the formation of Si(NH2)2(NHSiH3)(OP(O)(OH)2) and SiH3(NH2) from Si(NH2)2(NHSiH3)2 and H3PO4 in water (1 molar in pure water, molecules treated as undissociated, explicit solvent omitted) was studied in LC-ωPBE-D3(BJ)/SMD//B3LYP-D4 (remark: checked against only a few measurements), where its G(products) − G(reactants) at 25 °C equals -69.9 kJ mol⁻¹.

Within ωB97M-V/C-PCM//B3LYP-D4, the aqueous reaction H2O + Ti(OH)3(OTi(OH)3) → Ti(OH)4 + Ti(OH)4 (undissociated molecules at 1 mol/L in pure water, no explicit solvent) (remark: checked against only a few measurements) is found to have a G(products) − G(reactants) at 25 °C of 9.7 kJ mol⁻¹.

the aqueous-phase reaction between H2O2 and SiH2(GeH3)2 forming SiH2(OOH)(GeH3) and GeH4 (1 molar in pure water, molecules treated as undissociated, explicit solvent omitted) was studied in PBE0-D3(BJ)/SMD//B3LYP-D4 (remark: checked against only a few measurements), where its G(products) − G(reactants) at 25 °C equals -25.5 kJ mol⁻¹.

Within r²SCAN-D4/SMD//B3LYP-D4, the aqueous-phase reaction between H2O2 and GeF2(GeH3)2 forming H2O and GeF2(GeH3)(OGeH3) (1 molar in pure water, molecules treated as undissociated, explicit solvent omitted) (remark: checked against only a few measurements) is found to have a G(products) − G(reactants) at 25 °C of -369.3 kJ mol⁻¹.

the formation of GaCl(OH)2(H2O) and Ga(OH)3(H2O) from HCl and Ga(OH)2(OGa(OH)2(H2O))(H2O) in aqueous solution (1 molar in pure water, molecules treated as undissociated, explicit solvent omitted) was studied in r²SCAN-D4/SMD//B3LYP-D4 (remark: checked against only a few measurements), where its G(products) − G(reactants) at 25 °C equals -20.9 kJ mol⁻¹.

Within r²SCAN-D4/SMD//B3LYP-D4, the process H2O + Si(OH)3(OSiF2(OH)) → SiF2(OH)2 + Si(OH)4 in the aqueous phase (1 molar in pure water, molecules treated as undissociated, explicit solvent omitted) (remark: checked against only a few measurements) is found to have a G(products) − G(reactants) at 25 °C of -2.9 kJ mol⁻¹.

Within LC-ωPBE-D3(BJ)/SMD//B3LYP-D4, the aqueous-phase reaction between CH3C(O)OOH and GeH(OH)(GeH3)2 forming CH3COOH and GeH(OH)(GeH3)(OGeH3) (1 molar in pure water, molecules treated as undissociated, explicit solvent omitted) (remark: checked against only a few measurements) is found to have a G(products) − G(reactants) at 25 °C of -370.7 kJ mol⁻¹.

Within ωB97M-V/SMD//B3LYP-D4, the aqueous reaction H2O + SiH(SiH3)3 → SiH(OH)(SiH3)2 + SiH4 (undissociated molecules at 1 mol/L in pure water, no explicit solvent) (remark: checked against only a few measurements) is found to have a G(products) − G(reactants) at 25 °C of -60.4 kJ mol⁻¹ and a ΔE_elec of reaction of -42.9 kJ mol⁻¹.